nickel monoaluminide [Pm-3m, No. 221], uniaxial tension along [100] superimposed on a constant hydrostatic pressure of 4 GPa, other stress components relaxed, stress and strain relative to the hydrostatic state
functional: r²SCAN
remark: past the first instability in r2SCAN
ΔH at tensile strain ε = 55%: 713.9 meV atom⁻¹
ΔH at tensile strain ε = 57.5%: 781.0 meV atom⁻¹
ΔH at tensile strain ε = 60%: 848.8 meV atom⁻¹
ΔH at tensile strain ε = 62.5%: 916.8 meV atom⁻¹
ΔH at tensile strain ε = 65%: 984.8 meV atom⁻¹
ΔH at tensile strain ε = 67.5%: 1051.6 meV atom⁻¹

CH4 on β-Si3N4(0001) with surface coverages of 6.0 NH2/nm² and 6.0 NH/nm², undissociated, 0.67 molecules/nm²
functional: RPA@PBEsol//r2SCAN+rVV10
remark: not checked against measurements
adsorption energy (negative if bound): -0.08 eV

Mo(110), with half a layer of O in threefold hollows (2×1), C atom (in C2H5; bonded to 2 H and C, and to 2 Mo of the surface) of reacted AlEt3 (split into C4H10Al (on O) and C2H5 (on Mo)), coverage 0.89 per nm²
functional: r2SCAN ΔSCF on r2SCAN+rVV10 geometries
remark: not checked against measurements; other products may be lower
core-level C 1s binding-energy shift (relative to C bonded to 2 H, C and Al in gaseous AlEt3, after adding the adsorbate-free surface's work function): -0.73 eV
initial-state part of the C 1s shift (relative to C bonded to 2 H, C and Al in gaseous AlEt3, after adding the adsorbate-free surface's work function): 2.13 eV
final-state (screening) part of the C 1s shift (relative to C bonded to 2 H, C and Al in gaseous AlEt3, after adding the adsorbate-free surface's work function): -2.86 eV

beta-gallia, substitutional As on the O site (AsO), at the O site with 3 Ga neighbors (average distance 1.87 Å), spin moment 0 μB in the +1 charge state and 1 μB in the 0 charge state, with the 0 charge state in a metastable structure
functional: HISS
remark: one charge is never the lowest (negative U); the host also self-traps holes; from an extrapolated curve; such barriers missed their lab check, and real ones can be far lower
Marcus barrier for hole capture in charge state 0: 0.75 eV

wurtzite AlN co-doped with Zn (8.33% of cation sites) and Si (8.33% of cation sites), zero stress, single Al40Zn4Si4N48 SQS, homogeneous polarization switching via the nonpolar h-BN-like phase
functional: r2SCAN+rVV10
V_TS per cation: 19.57 Å³
axial ratio c/a at the transition state: 1.290
calculated band-gap energy (at the transition state): 3.56 eV

(11-22)[1-100] symmetric tilt grain boundary in AlB2-type TiB2
functional: r²SCAN
shortest B–B interatomic distance: 1.74 Å
nearest-neighbor B-Ti distance (shortest): 2.28 Å
shortest Ti–Ti interatomic distance: 2.66 Å

silicon, Zn on a lattice site (ZnSi), charge -2, atom: Si with 1 Zn at 2.34 Å and 3 Si at 2.34 Å, 2.3 Å from the defect
functional: r2SCAN ΔSCF
remark: such values missed their lab check; one k-point can split like atoms by about 0.3 eV; the frozen core may make Si's shifts 10 to 20% too large
binding-energy shift of the Si 2p photoemission peak from its position in the defect-free material: -1.29 eV
initial-state component of the silicon 2p XPS chemical shift, referenced to the defect-free host: -1.27 eV
final-state contribution to the Si 2p core-level shift relative to the perfect crystal: -0.02 eV

cobalt disilicide [Fm-3m, No. 225], substitutional Mg on the Co site (MgCo), chemical-potential range limited by precipitation of the pure elements or by vacancies forming spontaneously, without other compounds as competing phases
functional: r²SCAN
remark: not checked against measurements
solution energy of Mg under Co-rich conditions, relative to bulk Mg: 3.60 eV
solution energy of Mg under Si-rich conditions, relative to bulk Mg: 2.37 eV

monoclinic (P21/c) ZrO2 with Ga on 6.25% of the cation sites and compensating vacancies on 1.56% of the O sites, stress-free, one quasi-random Zr30Ga2O63 cell
functional: r²SCAN
remark: not checked against measurements
calculated band-gap energy (counting any defect levels): 4.15 eV

cleavage of the Si–O bond in Si(OSiH3)2(CH3)-OSiH3, a molecular model of low-k organosilicate glass, by the H2F3⁻ ion in water, 3 additional explicit water molecules, 1 M etchant, associative mechanism
functional: ωB97M-V/SMD//B3LYP-D4
remark: this method missed its lab check
relative electronic energy of the pre-reactive complex (separated reactants set to zero): -29.0 kJ mol⁻¹
TS1 electronic energy relative to the free reactants (Si-F bond forms): -15.6 kJ mol⁻¹
electronic energy of the adduct intermediate relative to the separated reactants: -18.3 kJ mol⁻¹
electronic energy at the second saddle point (breaking Si···O bond, 2 transfers of H) with the separated reactants taken as zero: -11.9 kJ mol⁻¹
electronic energy change from the isolated reactants to the product complex: -43.6 kJ mol⁻¹

first transition state in the aqueous oxidation of the Si-Si bond of SiH2-SiH2 in the ring SiH2(SiH2)5 (a cluster model of amorphous silicon) by HO2⁻, 3 further explicit waters, etchant at 1 mol/L, multistep oxidation; at this point: Si-O forms
functional: ωB97M-V/SMD//B3LYP-D4
bond order (Wiberg) of the Si–Si linkage to the departing fragment: 0.99
charge of the central Si in Knizia's intrinsic atomic orbital scheme: 0.27 e
IAO charge q(Si) of the leaving atom: 0.20 e
forming-bond Si–O Wiberg index: 0.11

reaction CHCC* → CCC* + H* on Si-terminated ZrSi2(021) (axes c < a < b)
functional: optB88-vdW//rev-vdW-DF2
remark: the same calculation in rev-vdW-DF2 missed its lab check
forward activation barrier from the adsorbed reactant: 1.45 eV